DFT results

Formula	Symmetry	Case	Method	Remark	Energy relative to the unstrained cell [meV/atom]
V2FeCo3	C2	(001) plane strained biaxially by +4.5%	DFT (PBEsol)	doubtful	52.98